First-principles data

AgNa2KO2 [No. 58] (temperature: 300) was studied in Boltzmann equation in PET-MAD, on a structure that the potential relaxed and DFT didn't, where its mean lattice thermal conductivity at 300 K by the Boltzmann equation in a learned potential equals 2.55 W/(m K), its lattice thermal conductivity in its best direction at 300 K by the Boltzmann equation in a learned potential equals 2.98 W/(m K), its lattice thermal conductivity in its worst direction at 300 K by the Boltzmann equation in a learned potential equals 2.03 W/(m K), its ratio of the best direction's lattice thermal conductivity to the worst's at 300 K by the Boltzmann equation in a learned potential equals 1.47, its mean lattice thermal conductivity with one isotope of each element at 300 K by the Boltzmann equation in a learned potential equals 2.56 W/(m K) and its mean width of the phonons, as a share of their frequency, at 300 K by the Boltzmann equation in a learned potential equals 3.3 %.
Within Boltzmann equation in PET-MAD, on a structure that the potential relaxed and DFT didn't, marcasite-type osmium ditelluride (temperature: 300, grain: 50) is found to have a mean lattice thermal conductivity at 300 K by the Boltzmann equation in a learned potential of 24.56 W/(m K), a lattice thermal conductivity in its best direction at 300 K by the Boltzmann equation in a learned potential of 28.88 W/(m K), a lattice thermal conductivity in its worst direction at 300 K by the Boltzmann equation in a learned potential of 21.82 W/(m K), a ratio of the best direction's lattice thermal conductivity to the worst's at 300 K by the Boltzmann equation in a learned potential of 1.32, a mean lattice thermal conductivity with one isotope of each element at 300 K by the Boltzmann equation in a learned potential of 26.81 W/(m K) and a mean width of the phonons, as a share of their frequency, at 300 K by the Boltzmann equation in a learned potential of 0.2 %.